Simulation summary

CaZrWO6 [P312, #149] / DFT-r2SCAN / volume: 14 Å³/atom
CaPt2Au4 [I4/mmm, #139], +2.4% uniaxial strain along [110] / DFT-HSE06 / volume: 19 Å³/atom
ScPt5As [P4/mmm, #123] / DFT (LDA) / volume: 16 Å³/atom
BaCaAg2Te2F2 [P4mm, #99] / PET-MAD-S 1.6 (machine-learned potential) / volume: 23 Å³/atom
PbZnSnS3 [P3m1, #156] / DFT-PBEsol / volume: 22 Å³/atom
NiIrPt4Al8 [P2/m, #10] / DFT-r2SCAN / volume: 15 Å³/atom
Sn2STe [R-3m] / DFT (LDA) / volume: 26 Å³/atom
L12 FePd3 [Pm-3m], at 7.5 GPa / r2SCAN-L / volume: 14 Å³/atom